{"formula": "Ge3 Se1 Sn2 Te4", "sg": "R3m, #160", "xc": "DFT (PBEsol)", "bulk modulus [GPa]": 43}
{"formula": "Ge3PO4F3", "sg": "P1", "xc": "DFT (PBEsol)", "bulk modulus [GPa]": 10}
{"formula": "Hg7 S2 Se2 Te4 Zn1", "sg": "P1, #1", "xc": "Stillinger-Weber (force field)", "bulk modulus [GPa]": 51}
{"formula": "Co3 Fe1 Y2", "sg": "P63/mmc, #194", "xc": "DFT (PBEsol)", "bulk modulus [GPa]": 119}